DFT results

When a C atom (in CH3; bonded to 3 H, and to Si of the surface) of reacted GaMe3 (split into C2H6Ga (on O) and CH3 (on Si)) on amorphous SiO2 with 4.1 Si-CH3 per nm² (coverage 0.69 per nm²) is calculated with r2SCAN ΔSCF on r2SCAN+rVV10 geometries (remark: its lab check passed, but had no case like this; one small patch, and a learned potential made the glass; other products may be lower), the core-level C 1s binding energy (from the vacuum level of the adsorbate-free surface, calibrated to one measured line) is 289.28 eV.